Computed values

## pristine β-Si3N4(0001), N atom (bonded to H, C and Si, and to Si of the surface; donating an H bond to N; N-C 1.51 Å, N-Si 2.17 Å, N-surface Si 1.74 Å) of intact adsorbed SiH2(NHtBu)2, coverage 0.67 per nm²
HSE06 ΔSCF on r2SCAN+rVV10 geometries results
remark: its lab check passed, but had no case like this; the surface is metastable, as it has a lower form; partly dissociated, with a bond stretched by over 18%; at best metastable, as a reacted form is lower
core-level N 1s binding energy (from the vacuum level of the adsorbate-free surface, calibrated to one measured line): 403.90 eV
core-level N 1s binding-energy shift (relative to the substrate's own line): 1.24 eV